DFT results

Mn5Fe5Si2C2 [Cmcm] was studied in r²SCAN, where its Si magnetic moment equals -0.11 μB and its C magnetic moment equals -0.22 μB.